compound & symmetry & system & functional & remark & result & observed \\
\hline
intermetallic Sc2ZnAl3 & Pmm2, No. 25 & neutral V_Zn, 36-atom cell, from the pure elements & r2SCAN+rVV10 & doubtful: it includes the strain energy of another functional's geometry & E_form 1.8 eV & - \\
titanium tantalum germanide (Ti2TaGe) & P4/mmm, No. 123 & (110) facet, 7.0 Å film & PET-MAD-S 1.6 (machine-learned potential) & - & surface formation energy 2.0 J/m^2 & - \\
Ga6PAs2Sb3 & P1 & neutral Ga vacancy (site 6 of 6), 24-atom cell, from the pure elements & DFT-PBEsol & - & E_form 2.2 eV & - \\
Bi4 Cu4 Hf2 O8 S3 Se1 & Amm2, No. 38 & - & DFT-HSE06 & - & calculated band gap Eg 1.4 eV & - \\
Ba2 H1 P1 Pd1 & P21/m, No. 11 & (010) facet, 8.8 Å film & AM05 & - & surface formation energy 0.7 J/m^2 & - \\
intermetallic LaCoGa6 & P4/mmm, No. 123 & neutral V_Ga (next to 2 Co and 3 Ga), 32-atom cell, from the pure elements & DFT-r2SCAN & - & E_form 1.6 eV & - \\
B20 PtAl & P213, No. 198 & Mo_Al, 1 in 16 & DFT-PBEsol & - & energy of substitution 3.3 eV & - \\
alpha-NbPd3 & - & Ta_Nb, 1 in 9 & DFT (LDA) & - & DOS near EF (about ±0.4 eV) 0.510 states/eV per atom & - \\
hafnium niobium cobalt silicide (HfNbCoSi2) & C2/m, No. 12 & (010) facet, 5.7 Å film & DFT-r2SCAN & - & electron work function 4.4 eV & - \\
potassium hydrogen sulfide & No. 160 & Rb substituting for K, 1 in 12 & DFT-HSE06 & doubtful: it includes the strain energy of another functional's geometry & energy of substitution 0.0 eV & - \\
δ-phase Y4Zr3O12 & - & - & DFT-HSE06 & - & volume 13 Å³ per atom & - \\
titanium gold hydride (Ti3AuH3) & Pm-3n, No. 223 & Mo_Ti, 1 in 12 & r2SCAN+D3(BJ)-ATM & - & DOS near EF (about ±0.4 eV) 0.512 states/eV per atom & - \\
TiNiSi-type MnCoGe & - & (001) facet, 3.5 Å film & PBEsol+DMFT & - & calculated band gap Eg 0.0 eV & - \\
intermetallic GdPdIn & P-62m, No. 189 & (10-10) facet, 13.1 Å film & DFT-r2SCAN & - & magnetic moment per atom 2.5 Bohr magnetons per atom & - \\
titanium vanadium oxide (Ti3VO8) & Immm, No. 71 & - & GAM & doubtful: it includes the strain energy of another functional's geometry & mixing energy relative to VO2 and TiO2 in the Pnnm structure 25.74 meV/atom & - \\
intermetallic TiV2Mn & Immm, No. 71 & - & DFT-PBEsol & - & length of lattice vector a 2.921 Å; lattice parameter b 4.121 Å; lattice constant c 8.541 Å; crystal density 6.612 g/cm3; mean NN distance 2.488 Å; minimum nearest-neighbour distance 2.476 Å & - \\
calcium palladium gold silicide (Ca2Pd3AuSi4) & P-4m2, No. 115 & In_Au, 1 in 4 & rVV10 & - & DOS near EF (about ±0.4 eV) 0.455 states/eV per atom & - \\
Pt4Mg5Ga & C2/m & - & r2SCAN+SOC & - & DOS near EF (about ±0.4 eV) 0.396 states/eV per atom & - \\
Cd2 Se3 Te1 Zn2 & Pm, No. 6 & neutral Te_Zn (site 2 of 4), 32-atom cell & DFT-r2SCAN & - & average displacement of first-nearest-neighbor atoms away from the defect site 0.266 Å; maximum change in position of a host atom 0.412 Å & - \\
intermetallic RuAl2 & Fddd, No. 70 & - & vdW-DF2 & - & calculated highest occupied to lowest unoccupied eigenvalue gap 0.074 eV & - \\
intermetallic UNi5 & F-43m, No. 216 & neutral U_Ni (6-fold site), 24-atom cell & DFT-r2SCAN & - & average displacement of first-nearest-neighbor atoms away from the defect site 0.064 Å; maximum change in position of a host atom 0.111 Å & - \\
rock-salt PbTe & Fm-3m & (110) surface, 9.1 Å film & DFT-r2SCAN & - & electron affinity 3.7 eV & PbTe (Fm-3m): electron affinity 4.6 eV \\
intermetallic Sr2Ni3 & - & slab model of the (100) surface, about 8 Å thick & DFT-PBEsol & - & DOS near EF (about ±0.2 eV) 1.184 states/eV per atom & - \\
intermetallic Zr4PtGa & I422, No. 97 & Ta_Zr, 1 in 16 & DFT-r2SCAN & - & length of lattice vector a 6.677 Å; lattice constant c 5.397 Å; average bond length at the dopant site (15 nearest neighbors) 3.220 Å; per-atom volume change ΔV/V0 -1.114 % & - \\